DFT results

formula	symmetry	functional	computed band gap [eV]
CaB4S7	Pmn21	HSE06	3.77
monoclinic BaSc2F8	C2/m	HSE06	8.04